{"formula": "rutile SnO2", "case": "vacancy on Sn's site, charge state -4, free-carrier scattering neglected, defect concentration 1 × 10²⁰ cm⁻³, directionally averaged", "xc": "r²SCAN + T-matrix and Boltzmann transport", "remark": "this method missed its lab check on dopants that give free carriers; the defect's scattering is probably a little low; the change in the bonds probably reaches beyond the atoms calculated; a lower structure may have been missed; this charge state may not be the stable one", "lattice thermal conductivity at 300 K (free paths limited by boundaries to 20 nm) [W/(m K)]": 8.20, "lattice thermal conductivity at 300 K (free paths limited by boundaries to 100 nm) [W/(m K)]": 12.7, "lattice thermal conductivity at 300 K (free paths limited by boundaries to 1000 nm) [W/(m K)]": 18.2}
{"formula": "wurtzite AlN", "sg": "No. 186", "case": "Ge substituting for Al, charge state +1, free-carrier scattering neglected, defect concentration 1 × 10²⁰ cm⁻³, directionally averaged", "xc": "PBEsol (partly with r²SCAN force constants) + T-matrix and Boltzmann transport", "remark": "the same calculation in r2SCAN missed its lab check on dopants that give free carriers; the defect's scattering is probably a little low", "lattice thermal conductivity at 300 K (free paths limited by boundaries to 20 nm) [W/(m K)]": 29.9, "lattice thermal conductivity at 300 K (free paths limited by boundaries to 100 nm) [W/(m K)]": 65.0, "lattice thermal conductivity at 300 K (free paths limited by boundaries to 1000 nm) [W/(m K)]": 113}
{"formula": "4H-SiC", "sg": "No. 186", "case": "Mg interstitial, 4H polytype, +2 charge state, defect concentration 1×10²⁰ cm⁻³, free-carrier scattering neglected", "xc": "PBEsol (partly with r²SCAN force constants) + T-matrix and Boltzmann transport", "remark": "the same calculation in r2SCAN missed its lab check on dopants that give free carriers; the defect's scattering is probably a little low; from a small supercell, whose images affect the defect strongly", "lattice thermal conductivity at 300 K (perpendicular to c) [W/(m K)]": 275, "lattice thermal conductivity at 300 K (along c) [W/(m K)]": 241}
{"formula": "zincblende GeSi", "sg": "No. 216", "case": "W substituting for Ge, ordered host lattice, charge-neutral defect with 2 unpaired electron spins, N_defect = 1 x 10^20 cm^-3", "xc": "PBEsol (partly with r²SCAN force constants) + T-matrix and Boltzmann transport", "remark": "the same calculation in r2SCAN missed its lab check; leaves out scattering by the defect's spin or reorientation; from a small supercell, whose images affect the defect strongly; the real, disordered material conducts heat much less well", "lattice thermal conductivity at 300 K (with only the defect's mass change) [W/(m K)]": 46.7, "lattice thermal conductivity at 300 K (with only the defect's force-constant change) [W/(m K)]": 51.4}
{"formula": "cubic In2O3", "case": "B interstitial, +3 charge state, excluding phonon scattering by free carriers", "xc": "HSE06 (partly with r²SCAN force constants) + T-matrix and Boltzmann transport", "remark": "the same calculation in r2SCAN missed its lab check on dopants that give free carriers; the defect's scattering is probably a little low", "lattice thermal conductivity at 300 K (1e17 defects/cm³) [W/(m K)]": 12.8, "lattice thermal conductivity at 300 K (1e18 defects/cm³) [W/(m K)]": 12.7, "lattice thermal conductivity at 300 K (1e19 defects/cm³) [W/(m K)]": 12.2, "lattice thermal conductivity at 300 K (1e20 defects/cm³) [W/(m K)]": 9.45}
{"formula": "zincblende GaAs", "sg": "No. 216", "case": "Cl substituting for As, charge-neutral defect, Cl displaced from the lattice site after relaxation", "xc": "PBEsol (partly with r²SCAN force constants) + T-matrix and Boltzmann transport", "remark": "the same calculation in r2SCAN missed its lab check; rough, as an atom is too loosely held to be harmonic", "lattice thermal conductivity at 300 K (1e17 defects/cm³) [W/(m K)]": 35.7, "lattice thermal conductivity at 300 K (1e18 defects/cm³) [W/(m K)]": 34.1, "lattice thermal conductivity at 300 K (1e19 defects/cm³) [W/(m K)]": 25.8, "lattice thermal conductivity at 300 K (1e20 defects/cm³) [W/(m K)]": 12.0, "lattice thermal conductivity at 300 K (1e21 defects/cm³) [W/(m K)]": 3.87}
{"formula": "AlSb", "sg": "F-43m", "case": "Ge on Sb's site, charge -1, no free-carrier scattering", "xc": "PBEsol (partly with r²SCAN force constants) + T-matrix and Boltzmann transport", "remark": "the same calculation in r2SCAN missed its lab check on dopants that give free carriers; the defect's scattering is probably a little low", "lattice thermal conductivity at 300 K (1e17 defects/cm³) [W/(m K)]": 40.8, "lattice thermal conductivity at 300 K (1e18 defects/cm³) [W/(m K)]": 40.6, "lattice thermal conductivity at 300 K (1e19 defects/cm³) [W/(m K)]": 39.5, "lattice thermal conductivity at 300 K (1e20 defects/cm³) [W/(m K)]": 32.7, "lattice thermal conductivity at 300 K (1e21 defects/cm³) [W/(m K)]": 17.2}
{"formula": "zincblende AlP", "sg": "No. 216", "case": "F substituting for P, q = +2, F relaxed off-site, no electron–phonon scattering", "xc": "r²SCAN + T-matrix and Boltzmann transport", "remark": "this method missed its lab check on dopants that give free carriers; the defect's scattering is probably a little low", "lattice thermal conductivity at 300 K (1e17 defects/cm³) [W/(m K)]": 105, "lattice thermal conductivity at 300 K (1e18 defects/cm³) [W/(m K)]": 103, "lattice thermal conductivity at 300 K (1e19 defects/cm³) [W/(m K)]": 84.8, "lattice thermal conductivity at 300 K (1e20 defects/cm³) [W/(m K)]": 40.9, "lattice thermal conductivity at 300 K (1e21 defects/cm³) [W/(m K)]": 14.1}
{"formula": "β-Ga2O3", "sg": "No. 12", "case": "B substituting for Ga, Ga(tet) site, q = 0, off-center B, N_def = 1e20 cm⁻³, isotropic average", "xc": "HSE06 (partly with r²SCAN force constants) + T-matrix and Boltzmann transport", "remark": "the same calculation in r2SCAN missed its lab check", "lattice thermal conductivity at 300 K (with only the defect's mass change) [W/(m K)]": 15.6, "lattice thermal conductivity at 300 K (with only the defect's force-constant change) [W/(m K)]": 14.0}
{"formula": "alpha-Al2O3", "sg": "No. 167", "case": "Mn substituting for Al, defect density 1e20 cm-3, -1 charge state, 5 unpaired spins, electron-phonon scattering not included", "xc": "r²SCAN + T-matrix and Boltzmann transport", "remark": "this method missed its lab check on dopants that give free carriers; the defect's scattering is probably a little low; leaves out scattering by the defect's spin or reorientation", "lattice thermal conductivity at 300 K (perpendicular to c) [W/(m K)]": 32.0, "lattice thermal conductivity at 300 K (along c) [W/(m K)]": 32.6}
{"formula": "ZnInGaO4", "sg": "No. 160", "case": "vanadium substituting for Zn, ordered host, defect charge +3, carrier scattering of phonons omitted, direction-averaged", "xc": "r²SCAN + T-matrix and Boltzmann transport", "remark": "this method missed its lab check on dopants that give free carriers; the defect's scattering is probably a little low; the real, disordered material conducts heat much less well", "lattice thermal conductivity at 300 K (1e17 defects/cm³) [W/(m K)]": 24.7, "lattice thermal conductivity at 300 K (1e18 defects/cm³) [W/(m K)]": 24.5, "lattice thermal conductivity at 300 K (1e19 defects/cm³) [W/(m K)]": 23.0, "lattice thermal conductivity at 300 K (1e20 defects/cm³) [W/(m K)]": 17.0, "lattice thermal conductivity at 300 K (1e21 defects/cm³) [W/(m K)]": 9.17}
{"formula": "diamond (C)", "case": "Cl interstitial, [defect] = 1×10²⁰ cm⁻³, q = +1, ignoring scattering from mobile carriers", "xc": "PBEsol (partly with r²SCAN force constants) + T-matrix and Boltzmann transport", "remark": "the same calculation in r2SCAN missed its lab check on dopants that give free carriers; from a small supercell, whose images affect the defect strongly", "lattice thermal conductivity at 300 K (free paths limited by boundaries to 20 nm) [W/(m K)]": 59.0, "lattice thermal conductivity at 300 K (free paths limited by boundaries to 100 nm) [W/(m K)]": 141, "lattice thermal conductivity at 300 K (free paths limited by boundaries to 1000 nm) [W/(m K)]": 245}